Calculated properties

At the spin-polarised G0W0 from HSE06 level, rocksalt nickel monoxide shows an onset of empty d states above E_C in HSE06-based G0W0 of 0.54 eV.
At the hybrid DFT (HSE06) level, AlNb3O9 [C2/c] shows a calculated minimum vertical gap between the valence and conduction bands of 4.98 eV and a calculated electronic band gap E_g with SOC included of 4.96 eV.